Calculated properties

## NiP₂TeO₉ [Pnma, No. 62]
r²SCAN+U results
electron effective mass for density of states calculations: 1.1 m₀
effective density of states in the conduction band at room temperature: 2.8e+19 cm⁻³
ΔE to next CB (same spin): 0.10 eV
effective hole mass: 17 m₀
valence band DOS mass: 14 m₀
effective DOS Nv (T = 300 K): 1.3e+21 cm⁻³

## Sr₈CaMg₂ [C2/m, No. 12]
r2SCAN meta-GGA results
worst-axis resistivity scaling figure of merit ρ0 × λ: 43.4 ×10⁻¹⁶ Ω m²
spin polarization of the current: 5 %

## ordered Cs₀.₅Li₀.₅LaO₂ [Cmcm, No. 63]
r2SCAN meta-GGA results
splitting of the top two valence bands: 0.00 eV

## Fr2KMoF6 [Fm-3m]
HSE06 hybrid DFT results
highest Mo on-site moment magnitude within atom-centered spheres: 1.75 μB

## Tl₂AgVCl₆ [C2/m, No. 12]
r²SCAN+U+rVV10 results
modulus of the V atomic spin moment with SO coupling: 1.76 μB

## Sc₆C₂O [C2/m, No. 12]
r2SCAN meta-GGA results
closest Sc–C contact distance: 2.21 Å
closest Sc–O contact distance: 2.25 Å

## Nb₂Co₂AlSb [I4̄2d, No. 122]
r2SCAN meta-GGA results
electric field gradient Vzz at Nb: -2.99 ×10²¹ V/m²
ηQ(Nb): 0.89
magnitude of e²qQ/h at the Nb site: 23.2 MHz
highest NQR transition frequency for Nb: 3.60 MHz
electric field gradient Vzz at Co: 3.24 ×10²¹ V/m²
ηQ(Co): 0.94

## Na₂TlLaCl₆ [R3, No. 146]
r²SCAN with spin–orbit coupling results
valence-band spin splitting: 1 meV
conduction-band spin splitting: 18 meV
conduction-band spin-splitting constant α: 0.11 eV Å

## C₁₅H₁₈BrNO₃ [P2₁, No. 4]
r²SCAN+rVV10 results
mean Bader effective charge QB of C: 0.05 e
mean Bader effective charge QB of H: 0.06 e
mean Bader effective charge QB of O: -0.72 e
mean Bader effective charge QB of N: 0.42 e
mean Bader effective charge QB of Br: -0.10 e

## Co₃Ni₄Pt₂ [C2/m, No. 12]
r2SCAN meta-GGA results
free-carrier plasma frequency: 5.32 eV
Fermi-surface rms average of vF: 3.89 ×10⁵ m/s
figure of merit ρ0λ: 9.41 ×10⁻¹⁶ Ω m²
min. plasma freq.: 5.05 eV
largest principal value of ωp: 5.65 eV
ρ × λ (best axis): 8.32 ×10⁻¹⁶ Ω m²

## Cr₂Pd₈Si [Immm, No. 71]
r2SCAN meta-GGA results
total magnetic moment per atom: 0.00 Bohr magnetons per atom

## Ru₃PtAl₄ [Pmmm, No. 47]
r2SCAN meta-GGA results
ruthenium 4d occupation number per atom: 7.7
mean energy of the filled ruthenium 4d states measured from the Fermi level: -2.07 eV
platinum 5d occupation number per atom: 9.0
mean energy of the filled platinum 5d states measured from the Fermi level: -4.12 eV
aluminum 3p occupation number per atom: 2.0
mean energy of the filled aluminum 3p states measured from the Fermi level: -3.99 eV

## NaCoZrSe3 [P21/m]
r2SCAN meta-GGA results
mean Bader effective charge QB of Na: 0.88 e
mean Bader effective charge QB of Co: 0.41 e
mean Bader effective charge QB of Zr: 1.97 e
mean Bader effective charge QB of Se: -1.09 e

## Pd₃Pt₂Sb₂ [C2/m, No. 12]
r2SCAN meta-GGA results
CIELAB lightness L*: 79
a* coordinate in CIELAB color space: -1
CIE 1976 b* coordinate: 2
CIE 1976 a,b chroma: 3

## BaSr2In2Sb4 [C2/m]
r²SCAN+rVV10 results
D(EF): 0.084 per eV per atom

## U2Ti3Si4 [P21/c]
r2SCAN meta-GGA results
bulk modulus B0: 102 GPa